Q: What does r²SCAN give for Y2ScZnC (space group P4/mmm)?
A: The Y 4d partial density of states at the Fermi level per eV per Y atom is 0.76, the Sc 3d partial density of states at the Fermi level per eV per Sc atom is 0.71, the Zn 3d partial density of states at the Fermi level per eV per Zn atom is 0.012 and the C 2p partial density of states at the Fermi level per eV per C atom is 0.076.

Task: estimate the r²SCAN result for In₃FeLa₃Ge₂ (space group P-62m).
Answer: Ge 4p partial density of states at the Fermi level per eV per Ge atom 0.13

Q: What does r²SCAN give for Ti3RhPd2 (space group Pmmm)?
A: The Ti 3d partial density of states at the Fermi level per eV per Ti atom is 1.37, the Rh 4d partial density of states at the Fermi level per eV per Rh atom is 0.35 and the Pd 4d partial density of states at the Fermi level per eV per Pd atom is 0.26.

Task: estimate the r²SCAN result for PtZr₄Si (space group P4/mcc).
Answer: Zr 4d partial density of states at the Fermi level per eV per Zr atom 0.76, Pt 5d partial density of states at the Fermi level per eV per Pt atom 0.13 and Si 3p partial density of states at the Fermi level per eV per Si atom 0.12

Task: estimate the r2SCAN+rVV10 result for Sr6PdN (space group C2/m).
Answer: Sr 4d partial density of states at the Fermi level per eV per Sr atom 0.55, Pd 4d partial density of states at the Fermi level per eV per Pd atom 0.035 and N 2p partial density of states at the Fermi level per eV per N atom 0.15

Task: estimate the r²SCAN result for AgCa₄ (space group I-42d).
Answer: Ca 3d partial density of states at the Fermi level per eV per Ca atom 0.60 and Ag 4d partial density of states at the Fermi level per eV per Ag atom 0.022

Task: estimate the r²SCAN result for AgSrBa₂ (space group P4mm).
Answer: Ba 5d partial density of states at the Fermi level per eV per Ba atom 0.58, Sr 4d partial density of states at the Fermi level per eV per Sr atom 0.56 and Ag 4d partial density of states at the Fermi level per eV per Ag atom 0.021

Task: estimate the r²SCAN result for LaCu2F8 (space group C2).
Answer: La 5d partial density of states at the Fermi level per eV per La atom 0.007, La 4f partial density of states at the Fermi level per eV per La atom 0.003, Cu 3d partial density of states at the Fermi level per eV per Cu atom 0.65 and F 2p partial density of states at the Fermi level per eV per F atom 0.060

Task: estimate the r²SCAN result for Y2Cr2C3 (space group C2/m).
Answer: Y 4d partial density of states at the Fermi level per eV per Y atom 0.36, Cr 3d partial density of states at the Fermi level per eV per Cr atom 0.56 and C 2p partial density of states at the Fermi level per eV per C atom 0.082

Q: What does r²SCAN give for PtLa₂Ba (space group R3m)?
A: The Ba 5d partial density of states at the Fermi level per eV per Ba atom is 0.93, the La 5d partial density of states at the Fermi level per eV per La atom is 0.84, the La 4f partial density of states at the Fermi level per eV per La atom is 0.075 and the Pt 5d partial density of states at the Fermi level per eV per Pt atom is 0.049.

Task: estimate the r²SCAN result for Pd₅Ni₄ (space group I4/mmm).
Answer: Ni 3d partial density of states at the Fermi level per eV per Ni atom 0.58 and Pd 4d partial density of states at the Fermi level per eV per Pd atom 0.47

Q: What does r2SCAN+rVV10 give for Ba₄PN (space group P2/m)?
A: The Ba 5d partial density of states at the Fermi level per eV per Ba atom is 0.26, the P 3p partial density of states at the Fermi level per eV per P atom is 0.065 and the N 2p partial density of states at the Fermi level per eV per N atom is 0.078.

Task: estimate the r²SCAN result for FeB-type lanthanum monosilicide.
Answer: La 5d partial density of states at the Fermi level per eV per La atom 0.96, La 4f partial density of states at the Fermi level per eV per La atom 0.081 and Si 3p partial density of states at the Fermi level per eV per Si atom 0.20

Task: estimate the r²SCAN result for Pd₃Ni₂Co (space group Pmmn).
Answer: Co 3d partial density of states at the Fermi level per eV per Co atom 0.84, Ni 3d partial density of states at the Fermi level per eV per Ni atom 0.68 and Pd 4d partial density of states at the Fermi level per eV per Pd atom 0.41

Task: estimate the r²SCAN result for La3Rh2 (space group R-3).
Answer: La 5d partial density of states at the Fermi level per eV per La atom 0.71, La 4f partial density of states at the Fermi level per eV per La atom 0.069 and Rh 4d partial density of states at the Fermi level per eV per Rh atom 0.20

Q: What does r²SCAN give for CoPt5 (space group C2/m)?
A: The Co 3d partial density of states at the Fermi level per eV per Co atom is 0.64 and the Pt 5d partial density of states at the Fermi level per eV per Pt atom is 0.79.